Compound & Symmetry & System & Method & Density of states within about 0.4 eV of the Fermi level [states/eV per atom] \\
\hline
V3B2 & P4/mbm & Y substituting for V (12-fold site), 1 in 18 & HSE06 & 0.340 \\
Ti2Sn3Se10 & P-1 & - & LDA & 0.418 \\
Ti4CoNiAl5 & Pm & - & MS-PBEl & 0.575 \\
Zr3IrN & Cmcm & neutral Zr on the Ir site, simulation box of 30 atoms & BLYP & 0.673 \\